First-principles data

[PBEsol] Sn9Si3O16 (space group C222), +1.5% biaxial strain in the (001) plane (remark: doubtful): conduction-band effective mass = 0.49 mₑ
[PBE+D3(BJ)] AuSO₃ (space group P2₁/m) (remark: doubtful: the gap is so narrow that the bands may be inverted): conduction-band effective mass = 0.54 mₑ
[PW91] BaCu₂O₂ (space group I4₁/amd), -4.5% biaxial strain in the (100) plane: conduction-band effective mass = 0.33 mₑ
[r2SCAN] Ti₄Pt₃NiGe₄ (space group R3m): conduction-band effective mass = 2.24 mₑ
[PBEsol] VCoSi (space group F-43m), -3% biaxial strain in the (001) plane: conduction-band effective mass = 0.21 mₑ
[PBEsol] Ca2CdZnO4 (space group Pmm2): conduction-band effective mass = 0.29 mₑ
[PBE] BaMgTi₂O₆ (space group Pmm2) (remark: doubtful): conduction-band effective mass = 1.02 mₑ
[rev-vdW-DF2] GaN (space group P63/mmc): conduction-band effective mass = 0.19 mₑ; vs experiment: GaN (phase not stated): electron mass 0.2 m_e (isotropic, conduction band minimum)
[GLLB-SC] NaLi2CuTiSe4 (space group P-42m), -3% biaxial strain in the (001) plane (remark: doubtful): conduction-band effective mass = 1.35 mₑ
[PBE] Sb4S3Te3, sheet, +1% biaxial strain in its plane: conduction-band effective mass = 0.15 mₑ
[PBE] Li₂AsTaO₆ (space group R3) (remark: doubtful): conduction-band effective mass = 0.91 mₑ
[PBEsol] carbon dioxide (space group P6₂22), at 3 GPa: conduction-band effective mass = 1.15 mₑ